Simulation summary

compound & space group & case & functional & density of states within about 0.2 eV of the Fermi level [states/eV per atom] \\
\hline
monoclinic Zr₂Cu(110) & C2/m, monoclinic & d_slab = 9.0 Å & DFT-PBEsol & 1.164 \\